r²SCAN gives the (001) surface of CoAl in C2/m (3.9 Å film) (remark: doubtful) a WF of 4.5 eV.
GGA-PBEsol gives the (100) surface of CoP in Pnma (7.5 Å film) a WF of 5.2 eV.
RPBE predicts that the (100) surface of CSi2 in Imm2 (4.8 Å film) has a WF of 5.1 eV.
r²SCAN+rVV10 predicts that a (0 0 1)-oriented surface of YbSi in Cmcm, orthorhombic (7.7 Å film) has a WF of 3.6 eV.
GGA-PBE predicts that a (0001)-oriented surface of hcp Ti (7.0 Å film) has a WF of 4.4 eV. Experimentally, it has a work function of 4.45 eV (hcp, (0001) face).
GGA-PBEsol predicts that a (112̄0)-oriented surface of alpha-CaGe₂ (6.0 Å film) has a WF of 3.6 eV.
r²SCAN+SOC predicts that the (11-20) surface of WSiC2 in P63mc (7.7 Å film) has a WF of 4.7 eV.
GGA-PBE gives a (0 0 1)-oriented surface of PtRu₂ in Immm, orthorhombic (12.2 Å film) a WF of 4.3 eV.
r²SCAN predicts that a neutral vacant arsenic site (Va_As) in a sheet of GeAsSe (24-atom cell) (remark: doubtful) has a WF of 4.7 eV.
GGA-PBEsol predicts that a (1 0 0)-oriented surface of GaNi₂CeAs in I4mm, tetragonal (8.1 Å film) has a WF of 4.0 eV.
r²SCAN predicts that a (0 1 0)-oriented surface of PdPtSi₂ in Pmc2₁, orthorhombic (6.0 Å film) has a WF of 5.0 eV.
vdW-DF-cx predicts that a (1 0 0)-oriented surface of CdAg₂ in Immm, orthorhombic (9.1 Å film) has a WF of 4.2 eV.
GGA-PBE predicts that a (1 0 0)-oriented surface of Nb₂CN in Imm2, orthorhombic (9.0 Å film) has a WF of 4.0 eV.
LDA gives a (1 0 0)-oriented surface of Mo₅W₂ in C2/m, monoclinic (14.0 Å film) a WF of 4.0 eV.
GGA-PBEsol predicts that the (11-20) surface of HfTiN2 in P-6m2 (9.1 Å film) has a WF of 3.9 eV.
r²SCAN predicts that a (112̄0)-oriented surface of Al₂Ru₄NbTi in R3̄m, rhombohedral (10.7 Å film) has a WF of 4.6 eV.